Computed values

InGaZnO4 (amorphous, low density, 4.75 g/cm³), Ga atom (neighbours O at 1.83, 1.86 and 1.91 Å; nearest metal Ga at 3.18 Å; 2.68 Å from the defect) with the most spin in its sphere at an O vacancy holding one H (charge 0; as H on metal; the missing O was bonded to 2 Ga and 1 Zn; nearest metals Zn at 1.7 Å, Ga at 1.7 Å, Ga at 2.7 Å, Ga at 3.6 Å and In at 3.8 Å); r²SCAN (remark: not checked against measurements; a learned potential made the glass; it may ionize in a larger cell; this method's Ga and In couplings were 30 to 70% too small in two measured radicals; the isotropic part lacks core polarization; this form is never the stable one in HSE06); isotropic ⁶⁹Ga hyperfine coupling: 1878 MHz; principal ⁶⁹Ga hyperfine value (smallest in size): 1826 MHz; principal ⁶⁹Ga hyperfine value (middle in size): 1827 MHz; principal ⁶⁹Ga hyperfine value (largest in size): 1981 MHz
a-GaZnO (Ga:Zn = 5:1), Ga atom (neighbours O at 1.80, 1.85 and 1.87 Å; nearest metal Ga at 2.74 Å; 1.58 Å from the defect) at an O vacancy (charge +1; the missing O was bonded to 3 Ga and 1 Zn; nearest metals Ga at 1.6 Å, Ga at 1.9 Å, Zn at 2.6 Å, Ga at 2.8 Å and Ga at 3.6 Å); LAK on r2SCAN geometries (remark: not checked against measurements; a learned potential made the glass; the isotropic part lacks core polarization; this form is never the stable one in HSE06); isotropic ⁶⁹Ga hyperfine coupling: 648 MHz; principal ⁶⁹Ga hyperfine value (smallest in size): 588 MHz; principal ⁶⁹Ga hyperfine value (middle in size): 596 MHz; principal ⁶⁹Ga hyperfine value (largest in size): 762 MHz
amorphous Ga2O3 (a-Ga2O3), Ga atom (neighbours O at 1.89, 1.92 and 2.01 Å; nearest metal Ga at 2.89 Å; 1.85 Å from the defect) with the most spin in its sphere at an O vacancy (charge +1; the missing O was bonded to 2 Ga; nearest metals Ga at 1.9 Å, Ga at 2.9 Å, Ga at 3.1 Å, Ga at 3.4 Å and Ga at 3.5 Å); LAK on r2SCAN geometries (remark: not checked against measurements; a learned potential made the glass; the isotropic part lacks core polarization; this form is never the stable one in HSE06); isotropic ⁶⁹Ga hyperfine coupling: 4878 MHz; principal ⁶⁹Ga hyperfine value (smallest in size): 4792 MHz; principal ⁶⁹Ga hyperfine value (middle in size): 4797 MHz; principal ⁶⁹Ga hyperfine value (largest in size): 5046 MHz
amorphous In-Ga-Zn oxide (In:Ga:Zn = 1:3:2), Ga atom (neighbours O at 1.79, 1.82 and 1.86 Å; nearest metal Ga at 2.72 Å; 1.69 Å from the defect) at an O vacancy holding one H (charge 0; as H on metal; the missing O was bonded to 3 Ga; nearest metals Ga at 1.7 Å, Ga at 2.0 Å, Ga at 2.1 Å, Ga at 3.4 Å and Ga at 3.6 Å); r²SCAN (remark: not checked against measurements; a learned potential made the glass; this method's Ga and In couplings were 30 to 70% too small in two measured radicals; the isotropic part lacks core polarization; this form is never the stable one in HSE06); isotropic ⁶⁹Ga hyperfine coupling: 772 MHz; principal ⁶⁹Ga hyperfine value (smallest in size): 722 MHz; principal ⁶⁹Ga hyperfine value (middle in size): 725 MHz; principal ⁶⁹Ga hyperfine value (largest in size): 869 MHz
In-Ga-Zn oxide (amorphous, 5:1:6 metal atomic ratio), Ga atom (neighbours O at 1.86, 1.87 and 1.88 Å; nearest metal Zn at 2.79 Å; 1.86 Å from the defect) with the most spin in its sphere at an O vacancy (charge +1; the missing O was bonded to 1 In, 1 Ga and 1 Zn; nearest metals Zn at 1.7 Å, Ga at 1.9 Å, In at 2.7 Å, Zn at 3.3 Å and Zn at 3.3 Å); r²SCAN (remark: not checked against measurements; a learned potential made the glass; it may ionize in a larger cell; this method's Ga and In couplings were 30 to 70% too small in two measured radicals; the isotropic part lacks core polarization; this form is never the stable one in HSE06); isotropic ⁶⁹Ga hyperfine coupling: 1457 MHz; principal ⁶⁹Ga hyperfine value (smallest in size): 1400 MHz; principal ⁶⁹Ga hyperfine value (middle in size): 1402 MHz; principal ⁶⁹Ga hyperfine value (largest in size): 1569 MHz
a-GaZnO (Ga:Zn = 1:1), Ga atom (neighbours O at 1.84, 1.84, 1.85 and 1.95 Å; H at 1.96 Å; nearest metal Zn at 2.84 Å; 1.96 Å from the defect) at an O vacancy holding one H (charge 0; as H on metal; the missing O was bonded to 1 Ga and 2 Zn; nearest metals Ga at 1.6 Å, Zn at 1.7 Å, Zn at 2.3 Å, Ga at 3.2 Å and Ga at 3.4 Å); LAK on r2SCAN geometries (remark: not checked against measurements; a learned potential made the glass; the isotropic part lacks core polarization; this form is never the stable one in HSE06); isotropic ⁶⁹Ga hyperfine coupling: -20.4 MHz; principal ⁶⁹Ga hyperfine value (smallest in size): -16.1 MHz; principal ⁶⁹Ga hyperfine value (middle in size): -22.2 MHz; principal ⁶⁹Ga hyperfine value (largest in size): -23.1 MHz
In-Ga-Zn oxide (amorphous, 1:3:6 metal atomic ratio), Ga atom (neighbours O at 1.87, 1.88 and 1.97 Å; nearest metal Ga at 2.63 Å; 1.12 Å from the defect) with the most spin in its sphere at an O vacancy (charge +1; the missing O was bonded to 2 Ga and 1 Zn; nearest metals Ga at 1.1 Å, Ga at 2.1 Å, Zn at 2.4 Å, Zn at 3.1 Å and Zn at 3.6 Å); LAK on r2SCAN geometries (remark: not checked against measurements; a learned potential made the glass; the isotropic part lacks core polarization; this form is never the stable one in HSE06); isotropic ⁶⁹Ga hyperfine coupling: 929 MHz; principal ⁶⁹Ga hyperfine value (smallest in size): 862 MHz; principal ⁶⁹Ga hyperfine value (middle in size): 868 MHz; principal ⁶⁹Ga hyperfine value (largest in size): 1059 MHz
a-GaZnO (Ga:Zn = 1:5), Ga atom (neighbours O at 1.83, 1.86, 1.86 and 1.89 Å; nearest metal Zn at 2.91 Å; 5.05 Å from the defect) at an O vacancy (charge +1; the missing O was bonded to 4 Zn; nearest metals Zn at 1.8 Å, Zn at 2.3 Å, Zn at 2.5 Å, Zn at 2.7 Å and Zn at 3.1 Å); HSE06 on r2SCAN geometries (remark: not checked against measurements; a learned potential made the glass; it may ionize in a larger cell; this method's Ga and In couplings were 30 to 70% too small in two measured radicals; the isotropic part lacks core polarization; this form is never the stable one in HSE06); isotropic ⁶⁹Ga hyperfine coupling: 83.3 MHz; principal ⁶⁹Ga hyperfine value (smallest in size): 80.2 MHz; principal ⁶⁹Ga hyperfine value (middle in size): 80.4 MHz; principal ⁶⁹Ga hyperfine value (largest in size): 89.2 MHz
a-InGaO (In:Ga = 1:5), Ga atom (neighbours O at 1.81, 1.86, 1.87 and 1.89 Å; nearest metal In at 2.92 Å; 3.98 Å from the defect) at an O vacancy (charge +1; the missing O was bonded to 1 In and 2 Ga; nearest metals Ga at 1.9 Å, In at 2.2 Å, Ga at 2.4 Å, Ga at 3.4 Å and Ga at 3.7 Å); r²SCAN (remark: not checked against measurements; a learned potential made the glass; this method's Ga and In couplings were 30 to 70% too small in two measured radicals; the isotropic part lacks core polarization; this form is never the stable one in HSE06); isotropic ⁶⁹Ga hyperfine coupling: 71.1 MHz; principal ⁶⁹Ga hyperfine value (smallest in size): 68.3 MHz; principal ⁶⁹Ga hyperfine value (middle in size): 69.2 MHz; principal ⁶⁹Ga hyperfine value (largest in size): 75.7 MHz
In-Ga-Zn oxide (amorphous, 2:3:1 metal atomic ratio), Ga atom (neighbours O at 1.89, 1.89, 1.93, 2.00 and 2.11 Å; nearest metal Ga at 2.99 Å; 2.66 Å from the defect) at interstitial H (charge 0; as H on metal; nearest metals Zn at 1.8 Å, Ga at 2.6 Å, Ga at 2.7 Å, Ga at 2.9 Å and Zn at 3.1 Å); LAK on r2SCAN geometries (remark: a learned potential made the glass; the isotropic part lacks core polarization; this form is never the stable one in HSE06); isotropic ⁶⁹Ga hyperfine coupling: -28.2 MHz; principal ⁶⁹Ga hyperfine value (smallest in size): -27.9 MHz; principal ⁶⁹Ga hyperfine value (middle in size): -28.1 MHz; principal ⁶⁹Ga hyperfine value (largest in size): -28.8 MHz
a-GaZnO (Ga:Zn = 1:2), Ga atom (neighbours O at 1.89, 1.93 and 2.00 Å; nearest metal Zn at 3.09 Å; 2.67 Å from the defect) with the most spin in its sphere at an O vacancy holding one H (charge 0; as H on metal; the missing O was bonded to 1 Ga and 3 Zn; nearest metals Zn at 1.7 Å, Zn at 1.9 Å, Zn at 2.3 Å, Ga at 2.7 Å and Zn at 3.3 Å); HSE06 on r2SCAN geometries (remark: not checked against measurements; a learned potential made the glass; this method's Ga and In couplings were 30 to 70% too small in two measured radicals; the isotropic part lacks core polarization; this form is never the stable one in HSE06); isotropic ⁶⁹Ga hyperfine coupling: 2432 MHz; principal ⁶⁹Ga hyperfine value (smallest in size): 2390 MHz; principal ⁶⁹Ga hyperfine value (middle in size): 2390 MHz; principal ⁶⁹Ga hyperfine value (largest in size): 2516 MHz
a-InGaO (In:Ga = 1:2), Ga atom (neighbours O at 1.82, 1.86 and 1.95 Å; H at 1.58 Å; nearest metal Ga at 2.91 Å; 1.58 Å from the defect) at an O vacancy holding one H (charge 0; as H on metal; the missing O was bonded to 2 Ga; nearest metals Ga at 1.6 Å, Ga at 1.9 Å, Ga at 2.6 Å, In at 3.2 Å and Ga at 3.5 Å); r²SCAN (remark: not checked against measurements; a learned potential made the glass; it may ionize in a larger cell; this method's Ga and In couplings were 30 to 70% too small in two measured radicals; the isotropic part lacks core polarization; this form is never the stable one in HSE06); isotropic ⁶⁹Ga hyperfine coupling: -165 MHz; principal ⁶⁹Ga hyperfine value (smallest in size): -140 MHz; principal ⁶⁹Ga hyperfine value (middle in size): -176 MHz; principal ⁶⁹Ga hyperfine value (largest in size): -180 MHz
amorphous In-Ga-Zn oxide (In:Ga:Zn = 1:2:1), Ga atom (neighbours O at 1.82, 1.88 and 1.92 Å; nearest metal Zn at 3.17 Å; 1.9 Å from the defect) with the most spin in its sphere at an O vacancy (charge +1; the missing O was bonded to 1 In, 1 Ga and 1 Zn; nearest metals Ga at 1.9 Å, Zn at 2.3 Å, In at 2.5 Å, Ga at 3.2 Å and Zn at 3.2 Å); HSE06 on r2SCAN geometries (remark: not checked against measurements; a learned potential made the glass; this method's Ga and In couplings were 30 to 70% too small in two measured radicals; the isotropic part lacks core polarization; this form is never the stable one in HSE06); isotropic ⁶⁹Ga hyperfine coupling: 2090 MHz; principal ⁶⁹Ga hyperfine value (smallest in size): 2032 MHz; principal ⁶⁹Ga hyperfine value (middle in size): 2033 MHz; principal ⁶⁹Ga hyperfine value (largest in size): 2207 MHz
a-InGaO (In:Ga = 1:1), Ga atom (neighbours O at 1.82, 1.84, 1.86 and 2.19 Å; nearest metal Ga at 2.90 Å; 2.09 Å from the defect) at an O vacancy (charge +1; the missing O was bonded to 3 Ga; nearest metals Ga at 1.9 Å, Ga at 2.1 Å, Ga at 2.3 Å, Ga at 3.3 Å and In at 3.4 Å); LAK on r2SCAN geometries (remark: not checked against measurements; a learned potential made the glass; the structure isn't a minimum in HSE06; it may ionize in a larger cell; the isotropic part lacks core polarization; this form is never the stable one in HSE06); isotropic ⁶⁹Ga hyperfine coupling: 275 MHz; principal ⁶⁹Ga hyperfine value (smallest in size): 259 MHz; principal ⁶⁹Ga hyperfine value (middle in size): 260 MHz; principal ⁶⁹Ga hyperfine value (largest in size): 306 MHz
In-Ga-Zn oxide (amorphous, 1:1:4 metal atomic ratio), Ga atom (neighbours O at 1.85, 1.85 and 1.87 Å; nearest metal Zn at 3.07 Å; 1.76 Å from the defect) with the most spin in its sphere at an O vacancy (charge +1; the missing O was bonded to 1 Ga and 2 Zn; nearest metals Ga at 1.8 Å, Zn at 2.0 Å, Zn at 2.3 Å, Zn at 3.1 Å and Zn at 3.1 Å); r²SCAN (remark: not checked against measurements; a learned potential made the glass; this method's Ga and In couplings were 30 to 70% too small in two measured radicals; the isotropic part lacks core polarization; this form is never the stable one in HSE06); isotropic ⁶⁹Ga hyperfine coupling: 1952 MHz; principal ⁶⁹Ga hyperfine value (smallest in size): 1883 MHz; principal ⁶⁹Ga hyperfine value (middle in size): 1885 MHz; principal ⁶⁹Ga hyperfine value (largest in size): 2088 MHz
In-Ga-Zn oxide (amorphous, 2:1:2 metal atomic ratio), Ga atom (neighbours O at 1.86, 1.87 and 1.87 Å; nearest metal In at 3.04 Å; 1.59 Å from the defect) with the most spin in its sphere at an O vacancy (charge +1; the missing O was bonded to 2 Ga and 1 Zn; nearest metals Ga at 1.6 Å, Zn at 2.2 Å, Ga at 2.7 Å, Zn at 2.9 Å and Ga at 3.4 Å); HSE06 on r2SCAN geometries (remark: not checked against measurements; a learned potential made the glass; this method's Ga and In couplings were 30 to 70% too small in two measured radicals; the isotropic part lacks core polarization; this form is never the stable one in HSE06); isotropic ⁶⁹Ga hyperfine coupling: 2395 MHz; principal ⁶⁹Ga hyperfine value (smallest in size): 2318 MHz; principal ⁶⁹Ga hyperfine value (middle in size): 2319 MHz; principal ⁶⁹Ga hyperfine value (largest in size): 2548 MHz
In-Ga-Zn oxide (amorphous, 1:4:1 metal atomic ratio), Ga atom (neighbours O at 1.81, 1.83, 1.83 and 1.86 Å; nearest metal Zn at 3.07 Å; 4.37 Å from the defect) at an O vacancy (charge +1; the missing O was bonded to 2 Ga and 1 Zn; nearest metals Zn at 1.8 Å, Ga at 1.8 Å, Ga at 2.3 Å, Zn at 3.5 Å and In at 3.6 Å); LAK on r2SCAN geometries (remark: not checked against measurements; a learned potential made the glass; the isotropic part lacks core polarization; this form is never the stable one in HSE06); isotropic ⁶⁹Ga hyperfine coupling: 55.9 MHz; principal ⁶⁹Ga hyperfine value (smallest in size): 52.8 MHz; principal ⁶⁹Ga hyperfine value (middle in size): 53.1 MHz; principal ⁶⁹Ga hyperfine value (largest in size): 61.7 MHz